Computed values

| formula | symmetry | functional | remark | result |
|---|---|---|---|---|
| orthorhombic Y4PdGa3 intermetallic | Imm2, No. 44 | HISS | - | density of states within about 0.2 eV of the Fermi level 0.459 states/eV per atom |
| hexagonal Mn4SnC2As | P-6m2, No. 187 | r2SCAN | not the ground state | density of states within about 0.2 eV of the Fermi level 0.464 states/eV per atom; spin polarisation near the Fermi level -4.28 %; largest spin moment on one atom 2.641 μB |
| tetragonal Y2PdZn intermetallic | P4/mmm, No. 123 | r2SCAN+rVV10 | - | density of states within about 0.2 eV of the Fermi level 0.577 states/eV per atom; mean Fermi velocity 4.953 10⁵ m/s |
| SrFe2S6 | P-31m | rev-vdW-DF2 | - | density of states within about 0.2 eV of the Fermi level 0.460 states/eV per atom |